Calculated properties

| formula | symmetry | system | functional | remark | DOS near EF (about ±0.2 eV) [states/eV per atom] |
|---|---|---|---|---|---|
| Ni4ZnAl3 (110) | P4/mmm | 10.1 Å thin film | SG4 | - | 0.568 |
| fcc Pt (001) | - | 9.8 Å thin film | TM | - | 1.733 |
| Ir2Ni | - | (001) slab, ~12 Å thick ({110} of the parent cubic lattice), outermost Ir replaced by Pd | PBEsol | - | 1.350 |
| ordered ZrIn0.5Al0.5 (110) | Pmmm | 5.0 Å thin film | r2SCAN | - | 1.167 |
| Ca2Pd2Bi (100) | C2/c | 4.9 Å thin film | r2SCAN | doubtful | 0.563 |
| La3Cu4P4O2 (101) | I4/mmm | 7.9 Å thin film | r2SCAN+rVV10 | - | 0.242 |
| InGa2B2Sb5 | R3m | - | optPBE-vdW | - | 0.103 |
| TaCu2Zn3 (110) | P4/mmm | 8.0 Å thin film | HSE06 | - | 0.358 |
| WTi3C4 | I4/mmm | - | r2SCAN+SOC | - | 0.278 |
| TiTa2Ge6 (001) | C222 | 13.5 Å thin film | PBEsol | - | 0.695 |
| YAuBi2 (100) | P4/nmm | 9.2 Å thin film | HSEsol | doubtful | 0.403 |
| LaIrGe2 | - | (001) slab, roughly 9 Å in thickness, outermost Ir sites occupied by Cu | PBEsol | - | 0.544 |
| TaMo2 (110) | P4/mmm | 6.7 Å thin film | HSE06 | - | 0.905 |
| Mo2CrRuN4 | P-3m1 | - | HISS | - | 0.425 |
| Sc4TiN4 (100) | I4/m | 3.5 Å thin film | PBEsol | - | 1.024 |
| ScAuAg | P4/mmm | (110) surface, 9.9 Å film | SCAN+rVV10 | - | 0.558 |